Calculated properties

Compound	Space group	Case	Theory	Remark	Result
ordered In0.875Al0.125Bi	F-43m	-	r2SCAN+rVV10	-	heat of formation 0.0 eV per atom
La3Al5O12	Ia-3d	interstitial Te	the study of a defect (r2SCAN, against HSE06's band edges)	-	formation energy of the defect with the Fermi level at mid-gap, under growth conditions that favour it 6.47 eV; interstitial formation energy at mid-gap (elemental reference) 6.47 eV
SbS2	C2/m	Sb-on-S antisite	the study of a defect (r2SCAN+rVV10, against HSE06's band edges)	-	formation energy of the defect with the Fermi level at mid-gap, under growth conditions that favour it 1.53 eV
BaNdMn2O5	P4/mmm	-	r2SCAN	-	heat of formation -2.8 eV per atom
ordered Sn0.25Ge0.75	P-4m2	-	r2SCAN	-	total magnetic moment per atom 0.0 Bohr magnetons per atom
Nd2Si2O7	P21/c	-	an optimally tuned hybrid (PBE-based)	4f levels left out	excess of the minimum direct energy gap over E_g as predicted by the optimally tuned hybrid 0.00 eV; tuned fraction of short-range exact exchange 32.6 %; position variance ⟨r²⟩ − ⟨r⟩² of the tuning Wannier function 0.96 Å²
(10-17)-oriented Ta2Cr2C3 surface	R-3m	-	r2SCAN	on (10−17), O next to Ta, H to C	H2O dissociated-state energy with the fragments next to each other (r2SCAN meta-GGA) -0.91 eV
Mn5Fe5Si6	Amm2	-	r2SCAN	-	γ (most stable face and termination) 1.55 J/m²; work function ϕ of the energetically favoured termination of the easiest-to-form crystal face 4.42 eV